MoSi2 (space group P6222)
functional: DFT (r2SCAN)
E_hull (compound itself excluded from the hull): 25 meV/atom